compound; space group; method; E_f [eV per atom]
(SCl2)(I2); C2/c, monoclinic; rev-vdW-DF2; -0.10
AlSiSe; R-3m, rhombohedral; r²SCAN+rVV10; -0.57